DFT results

At the HSE06 hybrid DFT level, Al₃ScBa₂O₈ (space group P3) shows a formation energy from the elements of -3.19 eV atom⁻¹. According to DFT (PBEsol), Bi₂Ba₃As₄ (space group C2/c) has a formation energy from the elements of -0.68 eV atom⁻¹. According to PET-OMat-S (machine-learned potential), Al₆Cu₃Rh (space group P3m1) has a formation energy from the elements of -0.40 eV atom⁻¹. At the r2SCAN+rVV10 level, Pt₇Ru₂ (space group P3̄1m) shows a formation energy from the elements of 0.02 eV atom⁻¹. At the DFT (PBEsol) level, Pd2CuSn (space group Fm-3m) shows a formation energy from the elements of -0.42 eV atom⁻¹. At the GAM level, Ga₄Sb₄P₅As₃ (space group Pmm2) (remark: doubtful: it relaxed to a cell whose proportions differ from the given one's by over 8%) shows a formation energy from the elements of 0.15 eV atom⁻¹. According to r2SCAN meta-GGA, Zn₂Ir₂TiZrMg₂ (space group P4̄m2) has a formation energy from the elements of -0.52 eV atom⁻¹. According to WC, SnZnCl₆ (space group P312) has a formation energy from the elements of -0.95 eV atom⁻¹. At the PET-OMat-S (machine-learned potential) level, Zn₂AgHf (space group Fm3̄m) shows a formation energy from the elements of -0.10 eV atom⁻¹. At the DFT (PBEsol) level, Lu2Fe2O3Se2 (space group I4/mmm) shows a formation energy from the elements of -1.89 eV atom⁻¹. At the DFT (PBEsol) level, Cu3Te2 (space group Cmcm) shows a formation energy from the elements of 0.03 eV atom⁻¹. According to MACE-MPA-0 (machine-learned potential), LaFeN2 (space group P3121) has a formation energy from the elements of -0.86 eV atom⁻¹. At the rVV10 level, Mg₃Co₂Mn (space group P4/mmm) (remark: doubtful: it includes the strain energy of another functional's geometry) shows a formation energy from the elements of 0.25 eV atom⁻¹. At the DFT (PBEsol) level, La2Cu6Ga (space group P-3m1) shows a formation energy from the elements of -0.17 eV atom⁻¹. At the HSE06 hybrid DFT level, FeMn₃Sc₂ (space group P6₃/mmc) (remark: doubtful) shows a formation energy from the elements of 0.06 eV atom⁻¹. At the DFT-LDA level, Zn₂HgPbTe₄ (space group P3m1) shows a formation energy from the elements of -0.21 eV atom⁻¹. At the SevenNet-l3i5 (machine-learned potential) level, Mn₂LuB₆ (space group Immm) shows a formation energy from the elements of -0.58 eV atom⁻¹. According to SevenNet-0 (machine-learned potential), CdCu₂SiO₂Te₂ (space group C2) has a formation energy from the elements of -0.74 eV atom⁻¹. At the WC level, Mg2RhAl3 (space group R-3m) (remark: doubtful: it includes the strain energy of another functional's geometry) shows a formation energy from the elements of -0.42 eV atom⁻¹. At the DFT-LDA level, InZn₂P₂ (space group I4/mmm) shows a formation energy from the elements of 0.02 eV atom⁻¹. At the PET-MAD-S 1.6 (machine-learned potential) level, Ti4InSiN2 (space group P-6m2) shows a formation energy from the elements of -1.28 eV atom⁻¹. According to r2SCAN meta-GGA, Ni₆TaSi (space group P4/mmm) has a formation energy from the elements of -0.36 eV atom⁻¹. According to rev-vdW-DF2, Zr₃S₂Te₂Se₂ (space group P1) (P1 order with 53% unlike pairs) has a formation energy from the elements of -1.31 eV atom⁻¹. According to MS-B86bl, Ru₂PbBaO₆ (space group P3m1) (remark: doubtful: it includes the strain energy of another functional's geometry) has a formation energy from the elements of -1.25 eV atom⁻¹. At the DFT-LDA level, HfTi₄SiN₂ (space group P6̄m2) shows a formation energy from the elements of -1.31 eV atom⁻¹. At the HSE06 hybrid DFT level, SnZn₅Ca₅Li (space group Imm2) shows a formation energy from the elements of -0.24 eV atom⁻¹. According to DFT (PBEsol), Cs₃SeO₄F (space group I4/mcm) has a formation energy from the elements of -1.76 eV atom⁻¹. According to DFT (PBEsol), AgMg₂EuSi (space group I4mm) has a formation energy from the elements of -0.35 eV atom⁻¹. According to r2SCAN meta-GGA, NiCuRb₂F₆ (space group Fm3̄m) has a formation energy from the elements of -2.44 eV atom⁻¹. At the MACE-MPA-0 (machine-learned potential) level, SnK₂Cl₄I₂ (space group I4/mmm) shows a formation energy from the elements of -1.37 eV atom⁻¹. According to mBEEF, KAuCdTe2 (space group P2/c) (remark: doubtful: it relaxed to a cell whose proportions differ from the given one's by over 8%) has a formation energy from the elements of -0.69 eV atom⁻¹. At the r2SCAN meta-GGA level, Al₂Ca₂S₂Se₃ (space group P3̄m1) (remark: doubtful: it includes the strain energy of another functional's geometry) shows a formation energy from the elements of -1.64 eV atom⁻¹.